First-principles data

compound, space group, functional, remark, result
CuP2 (copper diphosphide), P21/c, r2SCAN with spin–orbit coupling, "The undoped crystal's own electrons and holes change the coefficient by 10 μV/K or more up to 10¹⁸ per cm³ at 900 K, and the second set's often at heavier doping and lower temperature too. Those values hang on the gap, and on giving electrons and holes the same relaxation time. r2SCAN usually makes a gap too narrow. HSE06 gives these bands a gap of 1.52 eV", S_undoped(600 K) with DOS scattering -166 μV/K; S_undoped(900 K) with DOS scattering -108 μV/K
PtF4 (platinum(IV) fluoride), Fdd2, r2SCAN, -, powder SHG coefficient 13.1 pm/V; maximum SHG coefficient d for parallel pump and harmonic polarizations 16.9 pm/V; Miller's rule coefficient Δ 0.735 pm/V